Calculated properties

amorphous InGaZnO4, one Ne atom, at one cell's bottleneck, in a ring of 2 Ga, 3 In, 1 Zn and 6 O atoms, centred 1.75 Å from the nearest atom of the undisturbed glass, closest contact Ne to O 2.27 Å, at the transition state by r2SCAN+rVV10 (remark: a learned potential made the glass; bonds of the glass change; a lower path may be missing) → highest harmonic frequency from the guest-only partial Hessian 370 cm^-1, 2nd highest harmonic normal-mode frequency of the gas species with the glass network fixed 230 cm^-1
non-crystalline TiSi2O6, one triplet O2 molecule, static geometry at the minimum-energy site of one simulation cell, centre 3.09 Å from the closest atom of the guest-free glass, closest contact O···O = 3.04 Å by r2SCAN+rVV10 (remark: a learned potential made the glass; the search can miss sites where the gas takes an electron or reacts) → highest harmonic frequency from the guest-only partial Hessian 1630 cm^-1, 2nd highest harmonic normal-mode frequency of the gas species with the glass network fixed 100 cm^-1, 3rd highest guest harmonic frequency in the frozen-host approximation 90 cm^-1, 4th highest harmonic normal-mode frequency of the gas species with the glass network fixed 70 cm^-1, 5th highest harmonic normal-mode frequency of the gas species with the glass network fixed 60 cm^-1, 6th highest harmonic normal-mode frequency of the gas species with the glass network fixed 40 cm^-1